Computed values

## BSe (space group P-3m1), sheet, 1 layer
EV93 results
IP: 5.3 eV